Calculated properties

LAK on r2SCAN geometries gives an In atom (neighbours O at 2.09, 2.10, 2.12, 2.14 and 2.18 Å; nearest metal Zn at 2.94 Å; 5.31 Å from the defect) at an O vacancy holding one H (charge 0; as H on metal; the missing O was bonded to 3 In and 1 Zn; nearest metals In at 1.8 Å, Zn at 2.2 Å, In at 2.5 Å, In at 2.7 Å and In at 2.8 Å) in low-density non-crystalline InGaZnO4 (mass density 5.53 g/cm³) (remark: a learned potential made the glass; it may ionize in a larger cell; this form is never the stable one in HSE06) a net s spin on the atom (in its PAW sphere) of 0.005 electrons, a net p spin on the atom (in its PAW sphere) of 0.003 electrons and a net d spin on the atom (in its PAW sphere) of 0.001 electrons. r2SCAN meta-GGA predicts that an In atom (neighbours O at 2.09, 2.13, 2.14, 2.23 and 2.26 Å; nearest metal Zn at 3.26 Å; 2.48 Å from the defect) at an O vacancy (charge +1; the missing O was bonded to 1 In, 2 Ga and 1 Zn; nearest metals Ga at 1.7 Å, Zn at 1.9 Å, In at 2.5 Å, Ga at 2.7 Å and Ga at 3.0 Å) in amorphous In-Ga-Zn oxide (In:Ga:Zn = 1:3:6) (remark: a learned potential made the glass; it may ionize in a larger cell; this form is never the stable one in HSE06) has a net s spin on the atom (in its PAW sphere) of 0.015 electrons, a net p spin on the atom (in its PAW sphere) of 0.001 electrons and a net d spin on the atom (in its PAW sphere) of 0.002 electrons. LAK on r2SCAN geometries gives a Ga atom (neighbours O at 1.88, 1.92, 1.93, 1.96 and 2.04 Å; nearest metal Ga at 2.87 Å; 5.18 Å from the defect) at interstitial H (charge 0; as a hydroxyl; nearest metals Ga at 2.1 Å, Ga at 2.4 Å, In at 2.7 Å, Ga at 2.7 Å and Ga at 3.3 Å) in amorphous In-Ga oxide (In:Ga = 1:5) (remark: a learned potential made the glass; this form is never the stable one in HSE06) a net s spin on the atom (in its PAW sphere) of 0.004 electrons, a net p spin on the atom (in its PAW sphere) of 0.003 electrons and a net d spin on the atom (in its PAW sphere) of 0.001 electrons. LAK on r2SCAN geometries predicts that an O atom (neighbours Ga at 1.84 Å (which has 4 O), Ga at 1.85 Å (4 O), Ga at 2.09 Å (4 O); 2.84 Å from the defect) at an O vacancy holding one H (charge 0; as H on metal; the missing O was bonded to 3 Ga; nearest metals Ga at 1.8 Å, Ga at 1.8 Å, Ga at 2.5 Å, Ga at 3.1 Å and Ga at 3.4 Å) in amorphous Ga2O3 (remark: a learned potential made the glass; this form is never the stable one in HSE06) has a net s spin on the atom (in its PAW sphere) of 0.010 electrons and a net p spin on the atom (in its PAW sphere) of 0.054 electrons. r2SCAN meta-GGA gives an In atom (neighbours O at 2.09, 2.12, 2.19, 2.19, 2.25 and 2.29 Å; nearest metal Ga at 2.77 Å; 2.64 Å from the defect) at interstitial H (charge 0; as H on metal; nearest metals Zn at 1.7 Å, In at 2.6 Å, In at 2.7 Å, Zn at 3.0 Å and Ga at 3.0 Å) in amorphous multicomponent oxide with In, Ga and Zn cations in a mole ratio of 3:1:2 (remark: a learned potential made the glass; the structure isn't a minimum in HSE06; this form is never the stable one in HSE06) a net s spin on the atom (in its PAW sphere) of -0.003 electrons, a net p spin on the atom (in its PAW sphere) of -0.003 electrons and a net d spin on the atom (in its PAW sphere) of 0.000 electrons. LAK on r2SCAN geometries predicts that a Ga atom (neighbours O at 1.80, 1.88 and 1.88 Å; nearest metal Ga at 2.67 Å; 1.84 Å from the defect) with the most spin in its sphere at an O vacancy holding one H (charge 0; as H on metal; the missing O was bonded to 3 Ga; nearest metals Ga at 1.5 Å, Ga at 1.8 Å, Ga at 2.1 Å, Ga at 3.2 Å and Ga at 3.7 Å) in amorphous gallium-zinc oxide (5:1 Ga:Zn) (remark: a learned potential made the glass; this form is never the stable one in HSE06) has a net s spin on the atom (in its PAW sphere) of 0.086 electrons, a net p spin on the atom (in its PAW sphere) of 0.109 electrons and a net d spin on the atom (in its PAW sphere) of 0.010 electrons. HSE06 on r2SCAN geometries predicts that an O atom (neighbours In at 2.11 Å (which has 5 O), Zn at 2.12 Å (4 O), In at 2.17 Å (5 O), In at 2.20 Å (6 O); 2.89 Å from the defect) at an O vacancy (charge +1; the missing O was bonded to 2 In and 2 Zn; nearest metals In at 2.0 Å, Zn at 2.4 Å, In at 2.5 Å, Zn at 2.7 Å and Zn at 2.8 Å) in amorphous indium-zinc oxide (1:3 In:Zn) (remark: a learned potential made the glass; it may ionize in a larger cell; this form is never the stable one in HSE06) has a net s spin on the atom (in its PAW sphere) of 0.008 electrons and a net p spin on the atom (in its PAW sphere) of 0.052 electrons. r2SCAN meta-GGA predicts that an In atom (neighbours O at 2.09, 2.13, 2.15, 2.24, 2.26 and 2.31 Å; nearest metal In at 3.25 Å; 3.88 Å from the defect) at an O vacancy (charge +1; the missing O was bonded to 1 In, 1 Ga and 1 Zn; nearest metals Ga at 1.7 Å, Zn at 2.0 Å, In at 2.1 Å, In at 3.2 Å and Zn at 3.5 Å) in amorphous multicomponent oxide with In, Ga and Zn cations in a mole ratio of 2:3:1 (remark: a learned potential made the glass; this form is never the stable one in HSE06) has a net s spin on the atom (in its PAW sphere) of 0.002 electrons, a net p spin on the atom (in its PAW sphere) of 0.002 electrons and a net d spin on the atom (in its PAW sphere) of 0.001 electrons.